Ga₂Mg₈Sn (space group C2/m) by r²SCAN → real part ε1 of the complex permittivity for 633 nm light -16, optical dielectric constant (imaginary part, 633 nm) 39
Co₈In (space group I4/mmm) by r²SCAN → real part ε1 of the complex permittivity for 633 nm light -13, optical dielectric constant (imaginary part, 633 nm) 25
AgCa₂Ge₃Pt₄ (space group P4̄m2) by r²SCAN → real part ε1 of the complex permittivity for 633 nm light -6.6, optical dielectric constant (imaginary part, 633 nm) 13
Pt₉SbZr₂ (space group P4/mmm) by r²SCAN → real part ε1 of the complex permittivity for 633 nm light 16, optical dielectric constant (imaginary part, 633 nm) 31
La6As2SeS3 (space group C2/m) by r²SCAN+rVV10 → real part ε1 of the complex permittivity for 633 nm light 2.4, optical dielectric constant (imaginary part, 633 nm) 1.5
Cu₄Pt₄Rh (space group I4/mmm) by r²SCAN → real part ε1 of the complex permittivity for 633 nm light -17, optical dielectric constant (imaginary part, 633 nm) 18
B₂Ca₂Rh₅Sb (space group P4/mbm) by r²SCAN → real part ε1 of the complex permittivity for 633 nm light 6.8, optical dielectric constant (imaginary part, 633 nm) 19
Al₃Pt₂Sr₄ (space group C2/m) by r²SCAN → real part ε1 of the complex permittivity for 633 nm light -7.2, optical dielectric constant (imaginary part, 633 nm) 11
MoNiP8 (space group P-31c) by r²SCAN → real part ε1 of the complex permittivity for 633 nm light 9.8, optical dielectric constant (imaginary part, 633 nm) 23
CoInLa₂ (space group P4/mmm) by r²SCAN → real part ε1 of the complex permittivity for 633 nm light 1.5, optical dielectric constant (imaginary part, 633 nm) 25
IrNiTiZn (space group F4̄3m) by r²SCAN → real part ε1 of the complex permittivity for 633 nm light 6.4, optical dielectric constant (imaginary part, 633 nm) 18
IrNiSb (space group P4/nmm) by r²SCAN → real part ε1 of the complex permittivity for 633 nm light 3.8, optical dielectric constant (imaginary part, 633 nm) 22
Al₃Hf₂ (space group P4/m) by r²SCAN → real part ε1 of the complex permittivity for 633 nm light 2.2, optical dielectric constant (imaginary part, 633 nm) 23
AgCo₄Se₈ (space group F4̄3m) by r²SCAN → real part ε1 of the complex permittivity for 633 nm light 4.9, optical dielectric constant (imaginary part, 633 nm) 13
DyGe₂Ru₂ (space group I4/mmm) by r²SCAN → real part ε1 of the complex permittivity for 633 nm light 5.2, optical dielectric constant (imaginary part, 633 nm) 16
Ga₂RhSc₃ (space group P4/mmm) by r²SCAN → real part ε1 of the complex permittivity for 633 nm light -1.6, optical dielectric constant (imaginary part, 633 nm) 23